First-principles data

r2SCAN+rVV10 run on one Ag atom on free-standing pristine monolayer 1H-WSe2, at 6% biaxial tension, where it lands finished: Bader charge of Ag = 0.46 e, distance of closest approach between Ag and Se atoms = 2.65 angstrom, distance of closest approach between Ag and W atoms = 3.20 angstrom
transition-state theory on r2SCAN+rVV10 run on TiN(111), with a full layer of O in the places of the next N, and H on one O in three, reaction O-H* + MoO2Cl2 → O-MoO2Cl* + HCl, 0.93 nm² cell, gas at 10 Pa (remark: this method missed its lab check on sticking probabilities; crowded by its periodic images; the adsorbed molecule is an ion; the path was followed in a higher electronic state) finished: E_a(from adsorbed state, 250 °C) in the Arrhenius rate law = 0.91 eV, log10 of the pre-exponential factor for the reaction from the adsorbed state in s⁻¹ at 250 °C = 12.7, log10 k_fwd (k_fwd in s⁻¹, adsorbed reactant) at 250 °C = 4.0
DD-r2SCAN run on beta-silicon nitride, phosphorus substitutional on silicon, net spin 1 μB at charge 0 and 0 μB at charge -1, in a metastable form at charge 0 (remark: one charge is never the lowest (negative U); it has rearranged away from the named sites; such values missed their lab check) finished: vertical emission energy for radiative electron capture at charge state 0 = 0.36 eV, E_abs for electron photoemission to the conduction band from q = -1 (vertical) = 5.46 eV, vertical transition energy for radiative hole capture, initial charge state -1 = 1.49 eV, vertical photoionization energy for hole emission from charge state 0 = 6.59 eV
ωB97M-V/SMD//B3LYP-D4 run on aqueous cleavage of the Si-O bond of Si(OH)-O at a corner of the cube Si8O12, whose other corners bear H (a cluster model of SiO2) by H3PO4, 3 further explicit waters, etchant at 1 mol/L, associative path (remark: this method missed its lab check) finished: electronic part (gas phase) of the Gibbs activation barrier at 25 °C = -57.4 kJ mol⁻¹, continuum solvation contribution to ΔG‡ at 25 °C = 73.4 kJ mol⁻¹, ZPE correction to the activation free energy at 25 °C = 1.4 kJ mol⁻¹, thermal enthalpy part of the Gibbs energy barrier at 25 °C = -2.6 kJ mol⁻¹, activation entropy term −TΔS‡ at 25 °C = 66.4 kJ mol⁻¹
rev-vdW-DF2 run on bare AlN(10-10), band of the rock of CH3 bonded to Si (the highest in wavenumber of 3 such; one mode per cell) at the reacting site after the step SiMe3(NMe2) → SiMe3* + NMe2*, 0.9 nm² cell (remark: the product may have lower forms) finished: wave number (harmonic) = 847 cm-1
rev-vdW-DF2 run on adsorbed cyclo-CH₂CH₂CH₂CHCHCH on the (0001) surface of ruthenium finished: shortest interfacial C–Ru bond, adsorbate C to surface Ru = 2.17 angstrom, shortest interfacial H–Ru bond, adsorbate H to surface Ru = 2.00 angstrom, r_max(C–C), adsorbate-internal bonds = 1.52 angstrom
HSE06 ΔSCF on r2SCAN geometries run on amorphous In-Ga-Zn oxide (In:Ga:Zn = 2:2:1), O atom (neighbours Ga at 1.80 Å (which has 4 O), Zn at 2.06 Å (5 O), In at 2.09 Å (6 O)), defect-free, quenched sample 4 (remark: not checked against measurements; a learned potential made the glass) finished: O 1s core-level binding energy shift relative to the O average in the defect-free film = -0.74 eV
ωB97M-V without VV10//ωB97X-D3(BJ) run on gaseous AlCl2(PH3), name: dichloro(phosphine)aluminium (remark: not checked against measurements) finished: isotropic static electronic polarizability = 14.0 Å3
B2GP-PLYP-D3(BJ)//ωB97X-D3(BJ) run on electron-attachment-induced cleavage of vapor-phase TiH₂F into neutral TiH₂ and the atomic fluorine anion (remark: not checked against measurements) finished: thermochemical reaction threshold ΔE(0 K) = 2.96 eV
LC-ωPBE-D3(BJ)/SMD//B3LYP-D4 run on Ge(GeH₃)F₂-GeH₃ + HF reaction in water (Ge-Ge cleavage, Ge cluster model), 3 further explicit waters, etchant at 1 mol/L, direct path with no adduct (remark: this method missed its lab check; the change with temperature is unreliable; ωB97M-V's barriers for Ge and SiGe are far above those from measured etch rates) finished: per-bond log10 TST rate (rate in s⁻¹) for 1 M etchant at T = 80 °C = -12.6
rev-vdW-DF2 run on hydroxylated α-Al2O3(0001), with 15.3 bridging OH per nm², band of the O-H stretch of hydrogen-bonded OH bonded to two Al (the lower in wavenumber of 2 such; one mode per cell) at the reacting site after the step O-H* + Hf(OMe)4 → O-Hf(OMe)3* + MeOH, 1.4 nm² cell (remark: such values missed their lab check in r2SCAN+rVV10; the product may have lower forms) finished: wave number (harmonic) = 3147 cm-1
a collision-limit estimate on PBE0-D3(BJ) run on gas-phase reaction LaCp2(NEtMe) → LaCp2 + NEtMe (remark: not checked against measurements) finished: log10 of the upper-bound first-order rate constant (s⁻¹) in the high-pressure limit at 200 °C = -16.2, log10 of the upper-bound first-order rate constant (s⁻¹) in the high-pressure limit at 300 °C = -10.1, log10 of the upper-bound first-order rate constant (s⁻¹) in the high-pressure limit at 400 °C = -5.8
HSE06-D3//r2SCAN+rVV10 run on C₂H₆ adsorbate on a clean MgO(100) substrate, coverage 0.71 per nm², intact finished: energy of adsorption, negative when adsorption is favorable = -0.35 eV
rev-vdW-DF2//PBE0-D3(BJ) run on gas-phase reaction BHI2 → BI + HI (remark: the same calculation in ωB97M-V missed its lab check on main-group barriers; the saddle lies below the separated products) finished: enthalpy of activation at 298 K for a single step = 328.1 kJ mol⁻¹
r2SCAN on r2SCAN+rVV10 geometries run on bare RuAl(110), Cl atom (in BCl2; bonded to B, and to Ru of the surface; one of 2 alike) of reacted BCl3 (split into BCl2 (on Ru) and Cl (on Al and Ru)), coverage 1.00 per nm² (remark: other products may be lower) finished: ground-state QTAIM charge of Cl = -0.62 e, Bader charge of Cl with the core hole (hole charge included) = -0.06 e, adsorbate Bader electron gain in the core-hole state (overstates charge transfer) = 0.69
HSE06 on r2SCAN geometries run on amorphous ternary oxide containing indium and zinc in a mole ratio of 1 to 3, O atom (bonded to 4 Zn at 1.89 to 2.08 Å), defect-free, quenched sample 2 (remark: such values missed their lab check; a learned potential made the glass) finished: ¹⁷O quadrupole coupling C_Q (eQV_zz/h) = -1.93 MHz
HSE06-D3(BJ)//r2SCAN+rVV10 run on amorphous Ta₂O₅ with 4.7×10¹⁴ OH/cm², reaction O-H* + AlMe2Cl → O-AlMeCl* + CH4 (first ligand exchange), 1.27 nm² cell (remark: not checked against measurements; one patch of a glass that a learned potential made) finished: reaction energy after desorption of the gaseous product, relative to the separated reactants = -3.04 eV, reaction energy at the most stable site found, from separated reactants to separated products = -3.46 eV, energy change from separated reactants to products still adsorbed on the surface = -2.32 eV
DD-r2SCAN run on zinc-blende GaP (space group F-43m), Tc on Ga's site, net spin 1 μB at charge +1 and 0 μB at charge 0 (remark: such values missed their lab check) finished: luminescence band width at 0 K for capture of an electron by the defect with charge +1 = 0.13 eV, emission linewidth at 0 K for hole capture by the 0 charge state = 0.12 eV
HSE06 on r2SCAN geometries run on amorphous multicomponent oxide with In, Ga and Zn cations in a mole ratio of 4:2:3, O atom (bonded to 3 In at 2.04 to 2.13 Å), defect-free, quenched sample 5 (remark: such values missed their lab check; a learned potential made the glass) finished: ¹⁷O quadrupole coupling C_Q (eQV_zz/h) = 5.51 MHz
DD-PBE0 on r2SCAN+rVV10 geometries run on (111)-oriented SrTiO₃/CaHfO₃ perovskite superlattice, 1 and 1 cation planes in turn, stress-free, space group Pc (remark: not checked against measurements) finished: computed band-gap energy = 4.79 eV
rev-vdW-DF2//r2SCAN+rVV10 run on hydroxylated m-ZrO₂(-111), bridging OH coverage 4.5 nm⁻², tricarbonyl(trimethylenemethane)ruthenium adsorbed on a full inhibitor layer of bis(dimethylamino)dimethylsilane (bound by SiMe2(NMe2)2 + H* → SiC4H12N* + C2H7N; 2.3 per nm²), less one molecule per cell,, 1.33 nm² cell (remark: not checked against measurements) finished: energy change on adsorption of the intact molecule (negative if bound) = -0.79 eV
transition-state theory on rev-vdW-DF2//r2SCAN+rVV10 run on Cu₂O(100) with a bridging OH density of 5.6 nm⁻², as a model of the native oxide on Cu, reaction O-H* + Ru(chd)(CO)3 → O-Ru(CO)3(chd·H)* (Ru(chd)(CO)3 = tricarbonyl(1,3-cyclohexadiene)ruthenium), 1.43 nm² cell, gas at 10 Pa (remark: this method missed its lab check on sticking probabilities; a lower path may exist; with estimated vibrations) finished: log10 k_fwd (k_fwd in s⁻¹, adsorbed reactant) at 250 °C = -1.5
rev-vdW-DF2 run on HN(CH3)2 adsorbed on Rh(111) finished: change in zero-point vibrational energy (ZPVE) upon adsorption = 0.06 eV, net Bader charge of the adsorbate = 0.17 e, work function shift on adsorption at 1 adsorbate per 1.01 nm² = -1.13 eV, highest adsorbate normal-mode frequency (harmonic approximation) = 3299 cm-1
r2SCAN with spin–orbit coupling run on kotulskite (palladium monotelluride), r2SCAN structure finished: average Fermi velocity = 6.74 ×10⁵ m/s
HSE06 run on hexagonal cadmium sulfide, ruthenium substitutional on cadmium finished: ZPL position for electron capture by a center of charge +2 = 1.53 eV, reorganisation energy λ for electron capture by a centre of charge +2 = 0.46 eV, average phonon energy for electron capture in charge state +2 = 32 meV, lower bound on the Huang–Rhys factor S for electron capture in charge state +2 = 14.3, classical NMP barrier (e⁻ capture, initial charge state +2) = 0.62 eV, emission maximum assuming radiative electron capture by a center of charge +2 = 1.07 eV
r2SCAN run on amorphous multicomponent oxide with In, Ga and Zn cations in a mole ratio of 2:1:1, Ga atom (bonded to 4 O; 3.66 Å from the defect) at an O vacancy holding one H (charge +1; as H on metal; the missing O was bonded to 1 In, 1 Ga and 1 Zn; nearest metals Zn at 1.7 Å, In at 2.1 Å, Ga at 2.5 Å, Ga at 3.0 Å and Zn at 3.6 Å) (remark: such values missed their lab check; a learned potential made the glass; includes a lasting rearrangement of the glass) finished: NQCC C_Q for Ga-71 = -18.5 MHz, EFG tensor asymmetry = 0.88
r2SCAN on r2SCAN+rVV10 geometries run on bare W(110), surface W atom (bonded to H and 10 W, and to N of the adsorbate; 0.2 Å above the adsorbate-free surface's top heavy atom) beside reacted Ti(NMe2)4 (split into C8H23N4Ti (on W) and H (on W)), coverage 0.88 per nm² (remark: other products may be lower) finished: ground-state QTAIM charge of W = 0.34 e, Bader charge of W with the core hole (hole charge included) = -0.24 e
optB86b-vdW run on antiparallel-stacked heterobilayer of CdBr₂ atop InSe with the stacking sequence AbbA CbA, sites lettered from the bottom, anions in capitals, strained to a common lattice (remark: not checked against measurements) finished: VBM energy with the top-side vacuum level set to zero = -6.051 eV, vacuum-aligned CBM (top-side vacuum reference) = -4.557 eV
PBE0-D3(BJ)//ωB97X-D3(BJ) run on gas-phase reaction HfCpCl3 + cyclo[NHSiH2NHSiH2] → Hf(NHSiH2NHSiH2Cl)CpCl2, second reactant: a molecular model of a silazane ring of two Si; surface modeled: silicon nitride (remark: not checked against measurements; a structure keeps a stray imaginary mode) finished: enthalpy of the singlet transition state relative to the separated reactants at 298 K = -16.8 kJ mol⁻¹
rev-vdW-DF2 run on Si₂Cl₆ on p(2×2)-O/Ir(111), 0.25 ML O in fcc hollows, coverage 0.98 per nm², intact (remark: at best metastable, as a reacted form is lower in r2SCAN+rVV10) finished: closest bonding distance of adsorbate Cl to surface Ir = 2.79 angstrom
ωB97M(2)//PBE0-D3(BJ) run on gas-phase reaction ZnMe(CF3) → ZnMe + CF3 (remark: the same calculation in ωB97M-V missed its lab check) finished: reaction enthalpy for bond cleavage at 298 K = 317.0 kJ mol⁻¹
ωB97M-V//ωB97X-D3(BJ) run on gaseous HfMeCl2⁻, anion of: dichloro(methyl)hafnium finished: ground state multiplicity M = 1